Within B3LYP-D4/C-PCM, the third transition state in the aqueous cleavage of the Si-O bond of Si(OH)3-OAl(OH)3⁻ (a cluster model of a silicate of Al) by HF with H3O⁺ (3 further explicit waters, etchant at 1 mol/L, its parts already together, associative path; at this point: H transfer) is found to have a Si-O distance (bond to the leaving group) of 1.676 Å and a magnitude of the imaginary frequency of 500 cm-1. the second transition state in the aqueous cleavage of the Si-O bond of Si(OH)3-OH by HF with acetic acid (3 further explicit waters, etchant at 1 mol/L, its parts already together, associative path; at this point: H transfer) was studied in B3LYP-D4/C-PCM, where its Si-O distance (bond to the leaving group) equals 1.663 Å and its magnitude of the imaginary frequency equals 450 cm-1. the second transition state in the aqueous cleavage of the Si-O bond of Si(OPO(OH)2)(OSiH3)2-OSiH3 (a cluster model of SiO2) by water (helped by H3PO4) (3 further explicit waters, etchant at 1 mol/L, associative path; at this point: 2 H transfers) was studied in B3LYP-D4/C-PCM, where its Si-O distance (bond to the leaving group) equals 1.653 Å and its magnitude of the imaginary frequency equals 380 cm-1. the first transition state in the aqueous cleavage of the Si-O bond of Si(OSiH3)(OH)2-OSiH3 (a cluster model of SiO2) by H2O2 (keeping its O-O bond) (3 further explicit waters, etchant at 1 mol/L, associative path; at this point: Si-O forms and H transfer) was studied in B3LYP-D4/C-PCM, where its Si-O distance (bond to the leaving group) equals 1.683 Å, its magnitude of the imaginary frequency equals 425 cm-1, its Si-O distance (forming bond) equals 1.948 Å and its angle between the forming bond and the bond to the leaving group equals 86 degrees.